DFT results

| crystal | symmetry | case | functional | remark | result |
|---|---|---|---|---|---|
| tetragonal Ti5ZnSi2 | I4/mmm | - | PET-OMAD-S (machine-learned potential) | - | isotropic shear modulus μ (Hill approximation) 52.58 GPa; Young's modulus E in the Hill approximation 137.1 GPa; C11 155.4 GPa; C12 98.93 GPa; C13 95.57 GPa; C33 158.5 GPa |
| monoclinic Pb2Hg2SSe3 | Cm | - | DFT-PBEsol | - | crystallographic density D_x 8.826 g/cm3; average distance from each atom to its closest neighbor 2.722 Å; cell parameter along the b axis 4.191 Å; c lattice constant 7.038 Å; interaxial angle β in the conventional cell 101.0 degrees; mean bond length between the Hg site and its 5 nearest neighbours 2.851 Å |
| monoclinic BeSe2 | C2/m | at 2 GPa | DFT-r2SCAN | doubtful | calculated bandgap 0.0 eV |
| tetragonal Rb2SnCl4I2 | I4/mmm | - | DFT-r2SCAN | - | average electron effective mass 0.42 m₀ |
| tetragonal Li2HgSiSe4 | I-42m | - | DFT-PBEsol | without LO-TO splitting | highest phonon wavenumber at q = 0 (without LO–TO splitting) 434 cm-1 |
| monoclinic Pb7S5Se2 | C2/m | - | DFT-PBEsol | - | formation energy from the elements -0.6 eV/atom |
| rhombohedral PbCd6Te7 | R3m | - | DFT-PBEsol | - | formation energy from the elements -0.3 eV/atom |
| hexagonal CaHOBr | P6_3mc | - | DFT-r2SCAN | - | average electron effective mass 0.37 m₀ |
| Al6TeSe2S3 | P3m1 | - | rev-vdW-DF2 | - | average electron effective mass 0.51 m₀ |
| tetragonal SrAu2Zn2 | P4/nmm | - | N12 | - | DOS within ~0.2 eV of E_F 0.446 states/eV per atom |
| trigonal Ca3Au2Mg2Sb4 | P-3m1 | - | DFT-r2SCAN | - | average volume per atom 27 Å³/atom |
| tetragonal MnNi7 | I4/mmm | - | MEAM (force field) | - | isotropic shear modulus μ (Hill approximation) 81.86 GPa; Young's modulus E in the Hill approximation 213.7 GPa; C11 250.9 GPa; C12 147.5 GPa; C13 148.7 GPa; C33 252.2 GPa |